First-principles data

[r2SCAN+rVV10] Sc2Te3 (C2/c): average partial charge on scandium by Bader partitioning = 1.69 e, average partial charge on tellurium by Bader partitioning = -1.12 e
[r2SCAN+U] Tl₃MgNi₂F₉ (P-3m1): average partial charge on thallium by Bader partitioning = 0.88 e, average partial charge on magnesium by Bader partitioning = 1.80 e, average partial charge on nickel by Bader partitioning = 1.50 e, average partial charge on fluorine by Bader partitioning = -0.83 e
[r2SCAN+rVV10] HgN2I2 (C2/m): average partial charge on mercury by Bader partitioning = 0.54 e, average partial charge on nitrogen by Bader partitioning = -0.01 e, average partial charge on iodine by Bader partitioning = -0.25 e
[r2SCAN meta-GGA] LuNi₂Ge₂ (I4/mmm): average partial charge on lutetium by Bader partitioning = 1.72 e, average partial charge on nickel by Bader partitioning = -0.36 e, average partial charge on germanium by Bader partitioning = -0.50 e
[r2SCAN+rVV10] SnGe₂S₆ (C2/c): average partial charge on tin by Bader partitioning = 1.59 e, average partial charge on germanium by Bader partitioning = 1.43 e, average partial charge on sulfur by Bader partitioning = -0.74 e
[r2SCAN+rVV10] Na₄Bi₃MnSe₈ (R-3m): average partial charge on sodium by Bader partitioning = 0.85 e, average partial charge on bismuth by Bader partitioning = 1.18 e, average partial charge on manganese by Bader partitioning = 1.23 e, average partial charge on selenium by Bader partitioning = -1.02 e
[r2SCAN+rVV10] La5Sb2As2 (Cmce): average partial charge on lanthanum by Bader partitioning = 1.39 e, average partial charge on antimony by Bader partitioning = -1.72 e, average partial charge on arsenic by Bader partitioning = -1.74 e
[r2SCAN meta-GGA] TaCrMn (Imma): average partial charge on tantalum by Bader partitioning = 0.71 e, average partial charge on chromium by Bader partitioning = -0.21 e, average partial charge on manganese by Bader partitioning = -0.51 e
[r2SCAN+rVV10] Fr₃Sb₂Cl₉ (P-3m1): average partial charge on francium by Bader partitioning = 0.89 e, average partial charge on antimony by Bader partitioning = 1.67 e, average partial charge on chlorine by Bader partitioning = -0.67 e
[r2SCAN meta-GGA] Y2Ag5Al5 (Pmmm): average partial charge on yttrium by Bader partitioning = 1.71 e, average partial charge on silver by Bader partitioning = -1.29 e, average partial charge on aluminum by Bader partitioning = 0.61 e
[r2SCAN meta-GGA] Ca₅Si₂As (I4/mcm): average partial charge on calcium by Bader partitioning = 1.31 e, average partial charge on silicon by Bader partitioning = -1.97 e, average partial charge on arsenic by Bader partitioning = -2.23 e
[r2SCAN meta-GGA] LaMgCu2Al (I-4m2): average partial charge on lanthanum by Bader partitioning = 1.46 e, average partial charge on magnesium by Bader partitioning = 1.44 e, average partial charge on copper by Bader partitioning = -1.56 e, average partial charge on aluminum by Bader partitioning = 0.23 e
[r2SCAN meta-GGA] ScMgIr2 (P4/mmm): average partial charge on scandium by Bader partitioning = 1.61 e, average partial charge on magnesium by Bader partitioning = 1.62 e, average partial charge on iridium by Bader partitioning = -1.61 e
[r2SCAN meta-GGA] scheelite-type AgReO₄: average partial charge on silver by Bader partitioning = 0.85 e, average partial charge on rhenium by Bader partitioning = 2.94 e, average partial charge on oxygen by Bader partitioning = -0.95 e
[r2SCAN meta-GGA] HfSn(PO4)2 (C2/m): average partial charge on hafnium by Bader partitioning = 2.83 e, average partial charge on tin by Bader partitioning = 1.61 e, average partial charge on phosphorus by Bader partitioning = 3.89 e, average partial charge on oxygen by Bader partitioning = -1.53 e
[r2SCAN meta-GGA] MgAu₂ZnAl (P3m1): average partial charge on magnesium by Bader partitioning = 1.62 e, average partial charge on gold by Bader partitioning = -1.85 e, average partial charge on zinc by Bader partitioning = 0.41 e, average partial charge on aluminum by Bader partitioning = 1.67 e
[r2SCAN meta-GGA] MgMnScS₄ (C2/c): average partial charge on magnesium by Bader partitioning = 1.68 e, average partial charge on manganese by Bader partitioning = 1.37 e, average partial charge on scandium by Bader partitioning = 1.90 e, average partial charge on sulfur by Bader partitioning = -1.24 e
[r2SCAN meta-GGA] Y₃Rh₉Sn₃Si₂ (P-62m): average partial charge on yttrium by Bader partitioning = 1.75 e, average partial charge on rhodium by Bader partitioning = -0.89 e, average partial charge on tin by Bader partitioning = 0.49 e, average partial charge on silicon by Bader partitioning = 0.65 e
[r2SCAN meta-GGA] NiPd₃Te₂ (Ibam): average partial charge on nickel by Bader partitioning = 0.17 e, average partial charge on palladium by Bader partitioning = -0.15 e, average partial charge on tellurium by Bader partitioning = 0.14 e
[r2SCAN meta-GGA] BaMg₂AgSi (I4mm): average partial charge on barium by Bader partitioning = 1.22 e, average partial charge on magnesium by Bader partitioning = 1.39 e, average partial charge on silver by Bader partitioning = -1.72 e, average partial charge on silicon by Bader partitioning = -2.29 e
[r2SCAN meta-GGA] BaPdPtGe₂ (I-4m2): average partial charge on barium by Bader partitioning = 1.35 e, average partial charge on palladium by Bader partitioning = -0.49 e, average partial charge on platinum by Bader partitioning = -0.94 e, average partial charge on germanium by Bader partitioning = 0.04 e
[r2SCAN meta-GGA] CrRhAs (P-62m): average partial charge on chromium by Bader partitioning = 0.98 e, average partial charge on rhodium by Bader partitioning = -0.46 e, average partial charge on arsenic by Bader partitioning = -0.52 e
[r2SCAN meta-GGA] HfTaCAs (P-6m2): average partial charge on hafnium by Bader partitioning = 1.82 e, average partial charge on tantalum by Bader partitioning = 1.62 e, average partial charge on carbon by Bader partitioning = -2.09 e, average partial charge on arsenic by Bader partitioning = -1.34 e
[r2SCAN meta-GGA] Ba₂Ir₃O₁₀ (C2/m): average partial charge on barium by Bader partitioning = 1.66 e, average partial charge on iridium by Bader partitioning = 2.11 e, average partial charge on oxygen by Bader partitioning = -0.97 e
[r2SCAN+rVV10] K2MgSnCl6 (P21/c): average partial charge on potassium by Bader partitioning = 0.87 e, average partial charge on magnesium by Bader partitioning = 1.74 e, average partial charge on tin by Bader partitioning = 1.36 e, average partial charge on chlorine by Bader partitioning = -0.81 e
[r2SCAN meta-GGA] BaSr₂Au₂ (P2₁/m): average partial charge on barium by Bader partitioning = 1.06 e, average partial charge on strontium by Bader partitioning = 1.23 e, average partial charge on gold by Bader partitioning = -1.76 e
[r2SCAN meta-GGA] La₃AlVS₇ (P6₃): average partial charge on lanthanum by Bader partitioning = 1.95 e, average partial charge on aluminum by Bader partitioning = 2.35 e, average partial charge on vanadium by Bader partitioning = 1.29 e, average partial charge on sulfur by Bader partitioning = -1.36 e
[r2SCAN meta-GGA] Ag₃OF₂ (Pnma): average partial charge on silver by Bader partitioning = 0.81 e, average partial charge on oxygen by Bader partitioning = -0.96 e, average partial charge on fluorine by Bader partitioning = -0.74 e
[r2SCAN meta-GGA] CsCr₅S₈ (C2/m): average partial charge on cesium by Bader partitioning = 0.83 e, average partial charge on chromium by Bader partitioning = 1.40 e, average partial charge on sulfur by Bader partitioning = -0.98 e
[r2SCAN meta-GGA] Cr₂Cu₃Sb₄ (P6₃/mmc): average partial charge on chromium by Bader partitioning = 0.64 e, average partial charge on copper by Bader partitioning = -0.01 e, average partial charge on antimony by Bader partitioning = -0.31 e
[r2SCAN+rVV10] C₂₄H₃₂I₆N₄Pb (P-1): average partial charge on nitrogen by Bader partitioning = -1.13 e, average partial charge on hydrogen by Bader partitioning = 0.20 e, average partial charge on lead by Bader partitioning = 0.99 e, average partial charge on carbon by Bader partitioning = 0.04 e, average partial charge on iodine by Bader partitioning = -0.64 e
[r2SCAN+rVV10] C13H10CdCl2N6 (P-1): average partial charge on cadmium by Bader partitioning = 1.21 e, average partial charge on carbon by Bader partitioning = 0.48 e, average partial charge on nitrogen by Bader partitioning = -1.31 e, average partial charge on hydrogen by Bader partitioning = 0.18 e, average partial charge on chlorine by Bader partitioning = -0.69 e